Crystal & Space group & System & Functional & Remark & Result \\
\hline
Cs2MoO2S2 & C2/c & -3.6% equibiaxial strain in (001) & vdW-DF & - & strain energy 10.51 meV/atom; average in-plane stress (σxx + σyy)/2 (tensile > 0) -1.614 GPa \\
CsRbGeCl4 & I4mm & +2% uniaxial strain along [110] & PET-MAD-S 1.6 (machine-learned potential) & - & strain energy 0.875 meV/atom; tension-positive uniaxial stress 0.423 GPa \\
Bi2S2Se & R-3m & -0.8% uniaxial strain along [1-100] & PET-OMat-S+D3(BJ) (machine-learned potential) & - & strain energy 0.302 meV/atom; tension-positive uniaxial stress -0.444 GPa \\
δ-Al3Pd2 & - & +2% equibiaxial strain in (11-20) & HSE & doubtful & strain energy 9.793 meV/atom \\
Cs2H4Mg & I4/mmm & [100] axis strained uniaxially by +0.8% & GGA-PBEsol & - & strain energy 0.144 meV/atom; tension-positive uniaxial stress 0.260 GPa \\
Al3AsP2 & I-4m2 & +1% equibiaxial strain in (001) & r²SCAN & - & strain energy 1.729 meV/atom; average in-plane stress (σxx + σyy)/2 (tensile > 0) 1.294 GPa \\
MgGeO3 & P21/m & +2.4% biaxial strain in the (001) plane & r²SCAN+D3(BJ) & - & strain energy 11.15 meV/atom; average in-plane stress (σxx + σyy)/2 (tensile > 0) 6.180 GPa \\
Li3S4Sb & P-43m & -0.5% equibiaxial strain in (001) & r²SCAN+SOC & - & strain energy 0.141 meV/atom; average in-plane stress (σxx + σyy)/2 (tensile > 0) -0.210 GPa \\
As2Se3 & P-3m1 & +0.8% equibiaxial strain in (0001) & SevenNet-l3i5+D3(BJ) (machine-learned potential) & - & strain energy 0.807 meV/atom; average in-plane stress (σxx + σyy)/2 (tensile > 0) 0.686 GPa \\
moganite (O2Si) & - & (100) biaxial strain, ε∥ = +3%, ε⊥ = 0 & GGA-PBEsol & - & strain energy 3.073 meV/atom; average in-plane stress (σxx + σyy)/2 (tensile > 0) 1.176 GPa \\
SSn & P3m1 & +0.75% equibiaxial strain in (0001) & r²SCAN+rVV10 & - & strain energy 0.596 meV/atom; average in-plane stress (σxx + σyy)/2 (tensile > 0) 0.472 GPa \\
GeO4Sr2 & I4/mmm & (001) biaxial strain, ε∥ = +2%, ε⊥ = 0 & GGA-PBEsol & - & strain energy 8.069 meV/atom; average in-plane stress (σxx + σyy)/2 (tensile > 0) 5.075 GPa \\
MgSeTeZn & R3m & +1.6% equibiaxial strain in (0001) & SevenNet-l3i5 (machine-learned potential) & - & strain energy 4.066 meV/atom; average in-plane stress (σxx + σyy)/2 (tensile > 0) 1.397 GPa \\
delafossite AgAlO2 & R-3m & (0001) biaxial strain, ε∥ = +1.6%, ε⊥ = 0 & OFR2 & - & strain energy 6.302 meV/atom; average in-plane stress (σxx + σyy)/2 (tensile > 0) 5.795 GPa \\
BMg3N3 & P4/mmm & -1% equibiaxial strain in (001) & rVV10 & - & strain energy 2.120 meV/atom; average in-plane stress (σxx + σyy)/2 (tensile > 0) -2.864 GPa \\
CdMg3S2Te3Zn & Cm & -0.8% equibiaxial strain in (001) & GGA-PBEsol & - & strain energy 0.637 meV/atom; average in-plane stress (σxx + σyy)/2 (tensile > 0) -0.460 GPa \\